Computed values

PBEsol+D3 gives AlInBr6 (C2) (remark: doubtful: it includes the strain energy of another functional's geometry) an excess enthalpy over a mechanical mixture of C2/m InBr₃ and C2/m AlBr₃ of 4.810 meV/atom.